Computed values

crystal; space group; case; method; remark; result
2H-YCuO2; -; Ir_Cu center, with 12.5% iridium; DFT-PBEsol; -; net spin moment of the cell 2 μB
Al2Ti2GeO9; C2/m, #12; N_O center (site 1 of 7), site fraction 1/18; mBJ; -; "net spin moment of the cell 1 μB; largest spin moment on one atom 0.617 μB"
GaVO4; Cmcm; Ge substituting for Ga, 1 in 6; DFT-PBEsol; -; "net spin moment of the cell 0.972 μB; largest spin moment on one atom 0.144 μB"
W2Mo3S2Se8; -; Al_Mo center (site 3 of 3) in a sheet, site fraction 1/6; DFT (r2SCAN); doubtful; net spin moment of the cell 1 μB
K2SiH6; Fm-3m; neutral F interstitial, 36-atom cell; DFT (r2SCAN); -; "net spin moment of the cell 1 μB; largest spin moment on one atom 0.118 μB"
Cd3Zn3S4Se2; P1, #1; neutral V_Cd center (next to 2 S and 2 Se), 36-atom simulation cell; DFT-PBEsol; doubtful: the moment doesn't fit the electron count, so bands are partly filled on this k-mesh; "net spin moment of the cell 0.736 μB; largest spin moment on one atom 0.157 μB"
CrOF3; P41; neutral O vacancy, 40-atom cell; r2SCAN+rVV10; -; "net spin moment of the cell 10 μB; largest spin moment on one atom 2.387 μB"
α-Zn3V2O8; -; Fe_V center, site fraction 1/4; DFT-PBEsol; -; "net spin moment of the cell 3 μB; largest spin moment on one atom 1.993 μB"
pseudobrookite MgTi2O5; -; Ta_Mg center, site fraction 1/6; DFT (LDA); doubtful; "net spin moment of the cell 0.049 μB; largest spin moment on one atom 0.016 μB"
Hf4TiSSe9; -; neutral V_Hf center (site 1 of 4) in a sheet, 30-atom simulation cell; rSCAN; doubtful: the moment doesn't fit the electron count, so bands are partly filled on this k-mesh; "net spin moment of the cell 0.667 μB; largest spin moment on one atom 0.401 μB"
NaScP2S6; Fdd2, #43; Hf_Sc center, site fraction 1/4; optPBE-vdW; -; "net spin moment of the cell 0.998 μB; largest spin moment on one atom 0.398 μB"
SrLaFeSnO6; Pc, #7; Zn_Fe center, site fraction 1/4; DFT (r2SCAN); not the ground state; "net spin moment of the cell 14 μB; largest spin moment on one atom 3.902 μB"
InAl5P5Sb; Cm, #8; neutral V_P center (site 3 of 5), 36-atom simulation cell; DFT-PBEsol; doubtful: the k-mesh, or the interpolation on it, may be too coarse; "net spin moment of the cell 0.442 μB; largest spin moment on one atom 0.029 μB"
intermetallic Fe2ZnAl; P4/mmm, #123; neutral V_Zn center, 32-atom simulation cell; r2SCAN+rVV10; doubtful; net spin moment of the cell 38.42 μB
delafossite AgInO2; -; Nb_Ag center, site fraction 1/7; DFT (r2SCAN); doubtful: the moment doesn't fit the electron count, so bands are partly filled on this k-mesh; "net spin moment of the cell 2.572 μB; largest spin moment on one atom 0.994 μB"
BrCl; Cmcm; neutral Br vacancy, 32-atom cell; rev-vdW-DF2; doubtful: the moment doesn't fit the electron count, so bands are partly filled on this k-mesh; "net spin moment of the cell 0.720 μB; largest spin moment on one atom 0.081 μB"
Rh2O3(II)-type Fe2O3; Pbcn, #60; Se_O center (site 1 of 2), site fraction 1/24; hybrid DFT (HSE06); doubtful: the run may have ended in a false, metastable or unconverged electronic or spin state; net spin moment of the cell 64 μB
Ge3N4; I41/amd; Zn substituting for Ge (4-fold site), 1 in 12; BLYP; doubtful: the moment doesn't fit the electron count, so bands are partly filled on this k-mesh; "net spin moment of the cell 0.886 μB; largest spin moment on one atom 0.112 μB"
Ag2HgGeS3Te; Cm; P substituting for Te, 1 in 4; r2SCAN+D3(BJ); doubtful: the moment doesn't fit the electron count, so bands are partly filled on this k-mesh; "net spin moment of the cell 0.886 μB; largest spin moment on one atom 0.186 μB"
manganese tin fluoride (Mn2SnF6); P-31m, #162; neutral V_Mn center, 27-atom simulation cell; DFT (r2SCAN); -; "net spin moment of the cell 25 μB; largest spin moment on one atom 4.354 μB"
molybdenum zinc indium fluoride (MoZnInF6); P312, #149; neutral Zn_i center, 27-atom simulation cell; DFT (r2SCAN); -; "net spin moment of the cell 9 μB; largest spin moment on one atom 1.973 μB"
calcium manganese tin oxide (CaMn2SnO6); R3, #146; Mg_Mn center (site 2 of 2), site fraction 1/8; BEEF-vdW; -; "net spin moment of the cell 27 μB; largest spin moment on one atom 4.356 μB"
Fr4ZnP2; R-3m; neutral Zn vacancy, 28-atom cell; r2SCAN+D3(BJ); -; net spin moment of the cell 2 μB
rubidium zinc germanide (Rb2ZnGe); Cmcm, #63; neutral Zn_Ge center, 32-atom simulation cell; r2SCAN+D3(BJ); -; "net spin moment of the cell 1.997 μB; largest spin moment on one atom 0.147 μB"
Zn2PBr; I-42d, #122; neutral V_Br center, 32-atom simulation cell; hybrid DFT (HSE06); doubtful; "net spin moment of the cell 0.500 μB; largest spin moment on one atom 0.021 μB"
cubic double perovskite Sr2AlTaO6; -; Pd_Al center, site fraction 1/4; DFT-PBEsol; doubtful; "net spin moment of the cell 0.407 μB; largest spin moment on one atom 0.246 μB"
wolframite-type GaTaO4; P2/c, #13; Re_Ta center, site fraction 1/4; DFT (r2SCAN); -; "net spin moment of the cell 2 μB; largest spin moment on one atom 1.030 μB"
Bi3Te2S; P-3m1; Cl substituting for Te (6-fold site), 1 in 12; M05; doubtful; "net spin moment of the cell 0.500 μB; largest spin moment on one atom 0.018 μB"
MgB2C2; Pnnm; neutral C-on-B antisite, 60-atom cell; DFT (r2SCAN); doubtful: the moment doesn't fit the electron count, so bands are partly filled on this k-mesh; "net spin moment of the cell 0.697 μB; largest spin moment on one atom 0.130 μB"
Cs2La2SSe3; P3m1, #156; As_Se center (site 2 of 3), with 8.33% arsenic; DFT (LDA); -; "net spin moment of the cell 1 μB; largest spin moment on one atom 0.233 μB"
MgTe; Imm2; Bi substituting for Te, under +0.5% of biaxial strain in the (110) plane, 1 in 16; SCAN; -; "net spin moment of the cell 1 μB; largest spin moment on one atom 0.384 μB"
Cd5Zn3S7Te; Cm, #8; neutral V_Cd center (site 2 of 3), 32-atom simulation cell; DFT (r2SCAN); doubtful: the moment doesn't fit the electron count, so bands are partly filled on this k-mesh; "net spin moment of the cell 1.827 μB; largest spin moment on one atom 0.356 μB"